Simulation summary

Within GGA-PBEsol, TiCr$_{2}$NbO$_{8}$ (Cmmm, No. 65) is found to have a near-Fermi-level density of states (DOS, window half-width ≈ 0.4 eV) of 0.274 states/eV per atom, a spin polarisation near the Fermi level of 98.45 % and a maximum local spin moment of 1.968 μB.

Within PET-OMAD-S (machine-learned potential), In2AlSbAs2 (P3m1) is found to have a polycrystalline shear modulus in the Voigt-Reuss-Hill approximation of 23.55 GPa, a Young's modulus (Voigt–Reuss–Hill average) of 61.25 GPa, a C$_{11}$ of 82.68 GPa, a C$_{12}$ of 34.81 GPa, a C$_{13}$ of 30.96 GPa and a C$_{33}$ of 102.8 GPa.